DFT results

With PBEsol, we obtain for Ba<sub>4</sub>SnGeP<sub>4</sub> (space group P2<sub>1</sub>) an energy relative to the composition-weighted average of Ba<sub>2</sub>GeP<sub>2</sub> and Ba<sub>2</sub>SnP<sub>2</sub> in their P21/c forms of 6.892 meV per atom.